DFT results

single Re atom adsorbed on Si(111) with a monolayer of Cl (one atop each top-layer Si atom) by r²SCAN+rVV10 (remark: this method missed its lab check on metal adatoms) → adsorption energy relative to the free atom (negative = bound) -3.847 eV
a-In–Ga–Zn–O with cation ratio In:Ga:Zn = 1:3:6, O atom (bonded to 2 Ga and 1 Zn at 1.82 to 2.02 Å), defect-free, melt-quenched sample 8 by r²SCAN with semicore states (remark: such values missed their lab check; a learned potential made the glass) → electric quadrupole coupling constant C_Q of the O-17 nucleus 5.79 MHz
zinc-blende GaP [F-43m], Zn on Ga's site next to a vacancy of P, charge +1, spin 1/2, about C3v symmetry, nucleus: P with 4 Ga at 2.36 Å, 5.8 Å from the atom with the most spin, mean of 3 alike by DD-PBE0 on HSE06 geometries (remark: this charge is never the stable one; the isotropic part lacks core polarization) → ³¹P Fermi contact hyperfine constant 13.5 MHz, anisotropic part of the ³¹P hyperfine tensor, (A∥ − a$_{iso}$)/2 3.18 MHz
galena (lead monosulfide) [Fm$\bar{3}$m, #225], silicon interstitial, dopant-favourable growth limit, μ_Si − μ_Si(elemental) = 0 eV by r²SCAN+rVV10 with HSE06 band edges (remark: a lower state may be missing; not checked against measurements) → formation energy E$_f$ of the defect with charge +4 for a Fermi level at the top of the valence band -0.30 eV, formation energy E$_f$ of the defect with charge +2 for a Fermi level at the top of the valence band 0.82 eV, ΔH$_f$ (E$_F$ = E$_{VBM}$ + E$_g$/2) 1.31 eV
a regular Ge-Ge bond with added H near the interface of GeO2 on Ge(001) (model 2), 0.0 Å into the Ge from interface 1 by r²SCAN (remark: one site in one model; the passivant doesn't stay bonded at the defect; this method missed its lab check) → d(O-H), q = +1 1.006 Å, harmonic O-H stretch wavenumber, charge state +1 2937 cm⁻¹, harmonic O-D stretch wavenumber at charge state +1 2138 cm⁻¹
interstitial Pt in amorphous Si$_3$N$_4$, in charge state -1, E$_F$ = (E$_{VBM}$ + E$_{CBM}$)/2, averaged over the most favourable site per cell by HSE06 on r²SCAN geometries (remark: not checked against measurements; a learned potential made the glass; the guest binds to a flaw of the glass in some cells; charge or spin leaves the guest in some cells; the glass settled further in some cells) → formation energy with μ_Pt set to the energy of an isolated Pt atom -2.88 eV
adsorbed N$_2$H$_4$ on Mo(321) with preadsorbed I at 5.4 atoms/nm², supercell area of 1.11 nm² by RPBE//rev-vdW-DF2 (remark: the same calculation in rev-vdW-DF2 missed its lab check on clean surfaces) → ΔE$_{ads}$ (negative for stable adsorption) -0.28 eV, ΔE$_{ads}$ relative to the clean surface (positive = weaker adsorption) 0.86 eV
chlorine-passivated Si$_{0.5}$Ge$_{0.5}$(100)-2×1 surface (one Cl on each dimer atom), Ru atom (bonded to 4 O) of intact adsorbed RuO4, at a coverage of 0.82/nm² by PBEsol ΔSCF on r²SCAN+rVV10 geometries (remark: its lab check passed, but had no case like this; one random arrangement of the alloy; its calibration, in a metal, may not carry over; at best metastable, as a reacted form is lower; a bond of the surface opens; less sure, as electrons probably drifted into a level that the hole pulls down; functionals disagree widely; less sure for a transition metal in a compound) → Ru 3d5/2 binding energy (referenced to the vacuum level of the adsorbate-free surface, calibrated to one measured line) 289.10 eV
restructured a-Si$_3$N$_4$ with NH$_2$ and NH, one impact of a neutral 35 eV Ar atom, normally incident, aim offset 0.1 Å from the highest Si atom, line passing H (0.7 Å above the top) at 0.60 Å and N (at the top) at 0.66 Å, slab 0 K, depth origin at the host's highest atom, increasing downward, negative above by r²SCAN molecular dynamics (remark: one trajectory, not a mean; a learned potential made the glass) → depth coordinate of the projectile at time 1 fs -3.65 Å, depth coordinate of the projectile at time 6 fs -3.00 Å, depth coordinate of the projectile at time 11 fs -2.35 Å, depth coordinate of the projectile at time 16.1 fs -1.72 Å, depth coordinate of the projectile at time 21.2 fs -1.18 Å, depth coordinate of the projectile at time 22.6 fs -1.06 Å
Cu$_3$Sn [Pmmn, #59], (100) surface plane, D0a structure, axes b < c < a, 16.4 Å slab, with a stepped cut in a cell of 4.28 × 9.56 Å, for the Sn atom 0.81 Å below the outermost atom by r²SCAN → Bader charge 0.26 e, minimum Sn-Cu distance 2.623 Å
a-InGaO (In:Ga = 2:1), In atom (bonded to 6 O; 2.82 Å from the defect) at interstitial H (charge -1; as a hydroxyl; nearest metals Ga at 2.6 Å, In at 2.7 Å, In at 2.7 Å, In at 2.8 Å and Ga at 3.0 Å) by HSE06 on r²SCAN geometries (remark: such values missed their lab check, which had only other elements; a learned potential made the glass; it may ionize in a larger cell; metals trap two of the electrons, and in HSE06 such forms are almost never as stable as charge +1) → ¹¹⁵In C_Q 148 MHz
amorphous In-Ga-Zn oxide (In:Ga:Zn = 4:1:1), O atom (neighbours Zn at 1.97 Å (which has 4 O), In at 2.09 Å (5 O), In at 2.09 Å (3 O); 3.5 Å from the defect) at an O vacancy with one H 4.2 Å away (charge 0; as H on metal; the missing O was bonded to 1 In and 2 Ga; the metals nearest to the vacant site are In at 1.9 Å, Zn at 2.0 Å, In at 2.4 Å, In at 2.5 Å and Ga at 3.4 Å) by r²SCAN (remark: a learned potential made the glass; the structure isn't a minimum in HSE06; this form is never the stable one in HSE06) → s-orbital spin population in the atom's PAW sphere 0.004 electrons, p component of the local spin magnetization in the PAW sphere 0.063 electrons
(001)-oriented monoclinic HfO$_2$ after surface hydroxylation (7.6 × 10¹⁴ OH/cm² in bridging sites), C atom (in C4HF6; bonded to 2 F and C) of reacted hexafluorobutadiene (turned into C4HF6 (with H from the slab, on Hf and O)), at a coverage of 0.95/nm² by PBEsol ΔSCF on r²SCAN+rVV10 geometries (remark: its lab check passed, but had no case like this; other products may be lower; less sure, as electrons probably drifted into a level that the hole pulls down) → C 1s binding energy (referenced to the vacuum level of the adsorbate-free surface, calibrated to one measured line) 295.22 eV
alpha-quartz SiO2 [P3221], N on O's site next to S on O's site, charge 0, spin 1/2, about C1 symmetry, nucleus: S with 2 Si at 2.09 Å, part of the defect, 2.78 Å from the atom with the most spin by r²SCAN on HSE06 geometries → ³³S nuclear quadrupole coupling constant -15.6 MHz, Voronoi spin population of the atom 0.177 electrons
ZB gallium monoarsenide, antimony-on-gallium substitution, lowest-energy configuration for each charge state by HSE06 → relaxation volume of the defect with charge 0 21.1 Å^3, slope of the defect formation energy versus biaxial strain in the (001) plane (tensile positive) for charge state 0 -109 meV/%, dE_f/dε (uniaxial stress ∥ [110], tensile ε > 0, q = 0) -53 meV/%
aqueous conversion of [Sn(CH2N5)(CH3N5)(OH)] (distorted trigonal pyramidal, singlet, ligand bound by 2 ring N, protonated at ring N) to [Sn(CH2N5)(CH3N5)(OH)(H2O)] (seesaw, singlet, ligand bound by 2 ring N, protonated at ring N), balanced by liquid water; ligand, in any protonation state: 5-aminotetrazolate by PBE0-D3(BJ)/SMD//B3LYP-D4 with no outer waters (remark: not checked against measurements) → ΔG° at 25 °C 30.3 kJ mol⁻¹